formula; symmetry; system; functional; remark; result
pristine Ru(0001); -; "(cyclopentadienyl)tris(dimethylamido)hafnium adsorbed on a full inhibitor layer of methanethiol (bound by MeSH → CH3S* + ½ H2; 6.3 per nm²), 1.57 nm² periodic slab model"; optB88-vdW//r2SCAN+rVV10; not checked against measurements; molecular adsorption energy (negative if bound) -0.83 eV
GaAs; -; interstitial H atom adjacent to an interstitial H atom (H_i–H_i), charge 0, Cs but nearly D2d symmetry, local vibrational mode: the highest of 4, mainly a stretch of H-H; DFT (r2SCAN); -; "share of the mode's kinetic energy (on one of the defect's two H) 0.50; share of the mode's kinetic energy (on the other of the defect's two H) 0.50; angle of the motion from a ⟨100⟩ direction (for the other of the defect's two H) 7 degrees"
SiH adlayer on the Si/Ti-terminated C54-TiSi2(131) surface (a < b < c); -; periodic surface cell of 1.11 square nanometres; r2SCAN+rVV10//rev-vdW-DF2; "not checked against measurements; at best metastable in rev-vdW-DF2"; mean formation energy per adsorbate (10.9 per nm², against SiH4(g) and H2(g)) -0.49 eV
gas-phase reaction [Sr(OiPr)2]2 → 2 Sr(OiPr)2; -; -; PBE0-D3(BJ); not checked against measurements; "dissociation enthalpy at 298 K 249.1 kJ/mol; reaction entropy at 298 K and 1 bar 233 J/(mol K)"
silicon-rich hydrogenated amorphous silicon nitride (SiN:H) with 13% H (modelled as Si52N56H16); -; reaction Si-N + H2 → Si-H + H-N of one molecule with one Si-N bond, at one 1.79 Å bond picked as typical, with the attacked Si bonded to 1 H, 2 N and 1 Si, and the leaving N to 3 Si at angles of 108° and 115° to the bond; r2SCAN+rVV10; "this method missed its lab check on reaction energies; the glass is a bond-switching model"; "free energy of reaction (each gas at 1 bar, 25 °C) 1.66 eV; free energy of reaction (each gas at 1 bar, 400 °C) 2.16 eV; free energy of reaction (each gas at 1 bar, 900 °C) 2.84 eV"
Ru_Mo point defect in suspended monolayer 2H-MoSe2; -; -; rev-vdW-DF2; "a lower bound, as the guest's own compounds aren't counted; not checked against measurements"; "formation energy when neutral (Mo-rich, with Ru from hcp Ru) 2.26 eV; formation energy when neutral (Se-rich, with Ru from hcp Ru) 0.41 eV"
gas-phase H2 activation by Pt(PF3)3 through oxidative addition to yield PtH2(PF3)3; -; -; ωB97X-D3(BJ); -; "Hirshfeld charge on the Pt in the first reactant -0.03 e; H-H distance (reacting bond in the second reactant) 0.76 Å; H-H Mayer bond order (reacting bond in the second reactant) 1.00"
H-transfer step from adsorbed CH3CH2C to the Ni(111) surface, CH3CH2C* → CH3CHC* + H*; -; -; optB88-vdW//rev-vdW-DF2; the same calculation in rev-vdW-DF2 missed its lab check; activation barrier from the adsorbed reactant 0.90 eV
the gas-phase ligand exchange NbCl5 + SiH2I2 → NbCl4I + SiH2ClI; -; -; ωB97X-D3(BJ); -; "Nb-I distance (new bond in the first product) 2.60 Å; Nb-I Mayer bond order (new bond in the first product) 1.27; Hirshfeld charge on the Nb in the first product 0.68 e; Si-Cl distance (new bond in the second product) 2.04 Å; Si-Cl Mayer bond order (new bond in the second product) 1.18; Hirshfeld charge on the Si in the second product 0.30 e"
α-AlF3(01-12), five-coordinated site; -; reaction Al* + PMe3(g) → Al(PMe3)* at a top Al atom (originally bonded to 5 F), in-plane supercell area: 1.92 nm2; RPBE//r2SCAN+rVV10; not checked against measurements; reaction energy of the ligand's uptake -0.87 eV
rutile SnO2; P42/mnm; P on Sn's site, charge +1, no free-carrier scattering, 1e20 defects/cm³, 300 K, relaxation-time approximation; HSE06 (partly with r2SCAN force constants) + T-matrix and Boltzmann transport; "the same calculation in r2SCAN missed its lab check on dopants that give free carriers; the defect's scattering is probably a little low"; "phonon frequency (below which 50% of the heat is carried) 2.5 THz; phonon mean free path (below which 50% of the heat is carried) 94 nm"
quartz-type GeO2; -; O-site N (N_O), charge +1, spin 1, about C1 symmetry, nucleus: O with 2 Ge at 1.73 to 1.76 Å, 2.65 Å from the atom with the most spin; DD-PBE0 on HSE06 geometries; a lower, rearranged state exists; "isotropic ¹⁷O hyperfine coupling a -10.8 MHz; axial ¹⁷O hyperfine coupling b (A∥ = a + 2b) -2.97 MHz; quadrupole coupling eQVzz/h of ¹⁷O -7.52 MHz; net spin on the atom (in its Voronoi cell) 0.034 electrons"
amorphous In-Ga-Zn oxide (In:Ga:Zn = 2:1:2); -; "O atom (neighbours Ga at 1.83 Å (which has 4 O), Ga at 1.86 Å (5 O), Zn at 2.11 Å (5 O); 3.39 Å from the defect) at an O vacancy (charge 0; the missing O was bonded to 2 In and 2 Zn; nearest metals In at 2.0 Å, In at 2.2 Å, Zn at 2.6 Å, Zn at 3.1 Å and In at 3.7 Å)"; LAK with a full core hole on r2SCAN geometries; "such values missed their lab check; a learned potential made the glass; it may ionize in a larger cell"; "shift of the onset of the O K-edge absorption (relative to the same atom without the defect) 0.10 eV; shift of the centroid of the O K-edge absorption (relative to the same atom without the defect) 0.14 eV"
α-quartz SiO2; P3_221; O-site C adjacent to an interstitial Cu atom (C_O–Cu_i), charge +1, spin 1, about C1 symmetry, nucleus: Si with 3 O at 1.60 to 1.68 Å and 1 C at 1.79 Å, 1.79 Å from the atom with the most spin; hybrid DFT (HSE06); the ground state is unsure; "net spin on the atom (in its Voronoi cell) 0.030 electrons; net s spin on the atom (in its PAW sphere) -0.005 electrons; net p spin on the atom (in its PAW sphere) -0.004 electrons; net d spin on the atom (in its PAW sphere) 0.012 electrons"
Al(CH3CH(CH2)CH3)2F adsorbed on the Al-terminated γ-TiAl(110) surface; -; -; detailed balance with unit sticking on optB88-vdW//rev-vdW-DF2; the same calculation in rev-vdW-DF2 missed its lab check on binding energies; "log10 of the desorption rate constant in s⁻¹ (200 °C) 0.7; log10 of the desorption rate constant in s⁻¹ (300 °C) 3.8; log10 of the desorption rate constant in s⁻¹ (400 °C) 6.0"
3C-SiC; F-43m; Si-site Mg (Mg_Si); hybrid DFT (HSE06); -; "transition level above valence band (+1/0) 0.40 eV; transition level below conduction band (+1/0) 1.82 eV; transition level above valence band (0/-1) 0.90 eV; transition level below conduction band (0/-1) 1.33 eV; transition level above valence band (-1/-2) 1.24 eV; transition level below conduction band (-1/-2) 0.99 eV"